Computed values

Calculations on V_O near the a-Al₂O₃/bixbyite-In₂O₃(001) interface (3-coordinated site (all Al) in amorphous Al₂O₃, 4.1 Å away from interface 2) with HSE06 (remark: one site in one model; one charge is only metastable; this method missed its lab check) yield a charge-transition level (+1/0) above the valence band edge of bixbyite In₂O₃ of 3.84 eV, a transition level below conduction band of bixbyite In2O3 (+1/0) of -1.24 eV, an E(+1/0) − E_V, with E_V of amorphous Al₂O₃ of 3.54 eV and a trap level (+1/0) below E_C of a-Al₂O₃ of 1.89 eV.